| Compound | Functional | Remark | Percentage of Hf atoms with coordination number 5 [%] | Percentage of Hf atoms with coordination number 6 [%] | Percentage of Hf atoms with coordination number 7 [%] |
|---|---|---|---|---|---|
| amorphous indium-hafnium-zinc oxide with a cation ratio of In:Hf:Zn = 3:1:2 | DFT (r2SCAN) | a learned potential made the glass; not checked against measurements | 2 | 68 | 30 |